Computed values

* MoI2(ads) → MoI(ads) + I(ads) on the Mo(110) surface: RPBE//rev-vdW-DF2 (remark: a bond is so stretched that an adsorbate may be little more than its pieces) activation barrier from the adsorbed reactant 0.40 eV
* second TS in the Ge-Si bond-breaking reaction of the SiGe model cluster Ge(SiH3)F2-SiH3 with HF2⁻(aq), 3 further explicit waters, etchant at 1 mol/L, associative path; at this point: Ge-F forms, Ge-O breaks and H transfer: ωB97M-V/SMD//B3LYP-D4 Ge-Si Wiberg bond order (bond to the leaving group) 0.94, intrinsic atomic orbital charge on the central Ge 0.92 e, intrinsic atomic orbital charge on the leaving Si 0.45 e
* reaction Ti(CH3)(Cp)* → Ti(Cp)* + CH3* on N/Ti-terminated TiN(100): rev-vdW-DF2 (remark: this method puts whole depositions too far uphill) reaction energy (each species adsorbed separately) 1.20 eV
* β-Ga2O3 in C2/m, N on O's site next to N on O's site, charge -1, spin 1/2, on the O site with 3 Ga at a mean 1.87 Å and the O site with 3 Ga at a mean 1.87 Å, about C2h symmetry, nucleus: O with 4 Ga at 1.88 to 2.15 Å, 2.88 Å from the atom with the most spin, mean of 4 alike: HSE06 (remark: this charge is never the stable one; the sign means little, as η is near 1) quadrupole coupling eQVzz/h of ¹⁷O -2.13 MHz, field-gradient asymmetry η 0.95